Compound	Theory	Remark	log10 kb (s⁻¹ per site, unit coverages) at 300 °C
reaction PtO(Cp)* → Pt(Cp)* + O* on Pt(111)	harmonic transition-state theory on r2SCAN+rVV10//rev-vdW-DF2	the same calculation in rev-vdW-DF2 missed its lab check on barriers	6.3